Calculated properties

formula & case & functional & remark & segregation energy from a substitutional site in bulk Ir (negative if bound) (most stable site) [eV] \\
\hline
Ti solute at the fcc Ir Σ5 (001) twist grain boundary & one solute atom per 0.74 nm² & r2SCAN & this method missed its lab check & -0.19 \\